1. Mg6ZnGa (I4/mmm): SevenNet-0 (machine-learned potential) V/N 20.8 A^3/atom
2. trigonal Li₂TiN₂ (P3̄m1, trigonal): DFT-PBEsol V/N 8.7 A^3/atom